Calculated properties

Task: estimate the r2SCAN meta-GGA result for LiSr<sub>2</sub>ReN<sub>4</sub> (P2<sub>1</sub>/m).
Answer: volume 14.9 Å³ per atom

Task: estimate the r2SCAN+rVV10 result for SrBiSnI4 (R-3m).
Answer: volume 41.7 Å³ per atom